Formula  Case  Method  Remark  Bond length d(O-C) [angstrom]  O–Si bond length to the surface [angstrom]  Perpendicular height above the outermost heavy atom of the adsorbate-free substrate [angstrom]
amorphous SiO2 with 4.1 OH groups/nm²  O atom (in CH2O; bonded to C, and to Si of the surface) of reacted HCHO (inserted into a surface Si-O bond), coverage 0.69 per nm²  r²SCAN+rVV10  one small patch, and a learned potential made the glass; the surface is metastable, as it has a lower form; other products may be lower  1.39  1.63  -2.2